Simulation summary

Calculations on AsLiMn (P4/nmm, #129) (+1% equibiaxial strain in (001)) with DFT-PBE yield a net spin moment of 0.00 Bohr magnetons per atom.